Computed values

| Compound | Symmetry | System | Functional | Result |
|---|---|---|---|---|
| Cu3Be | P4/mmm, no. 123 | - | r2SCAN | formation enthalpy -0.05 eV/atom |
| MnRuSn | F-43m, no. 216 | - | r2SCAN | formation enthalpy -0.01 eV/atom |
| SrSnN2 | R-3m, no. 166 | - | r2SCAN | K0 142 GPa |
| CaB2O4 | C2/c, no. 15 | temperature: 300 | HSE06 | proportion of heat-carrying phonon scattering due to 4-phonon interactions at room temperature (Peierls-Boltzmann equation, HSE06 hybrid functional) 15.5 %; mean free path above which phonons carry half of the heat at room temperature (Boltzmann transport, HSE06) 4.3 nm |
| BaW6Te6 | P-6, no. 174 | - | r²SCAN+rVV10 | net magnetic moment μ 0.00 μB per atom |
| Al2VS4 | R-3m, no. 166 | - | r²SCAN+rVV10 | shear modulus of elasticity 23 GPa; Young's modulus 58 GPa |
| HgZnAsBr | Pna21 | wavelength: 355, thickness: 2000, diameter: 80, bias: 5, gap: HSE06, bands: semilocal | AMSET (on r²SCAN's bands) | μn (photodiode) 58.6 cm²/(V s); hole mobility in the photodiode 2.4 cm²/(V s) |
| CuZn3InS5 | P1, no. 1 | - | TASK | computed Eg^dir − Eg (TASK) 0.00 eV |